Within ωB97M-V//r2SCAN+rVV10, Si2H6 adsorbed on amorphous SiO2 with 4.1 OH per nm² (1.45 nm² cell) (remark: not checked against measurements; one patch of a glass that a learned potential made; the slab has a lower form) is found to have an adsorption energy for molecular (undissociated) adsorption, negative if favourable of -0.56 eV.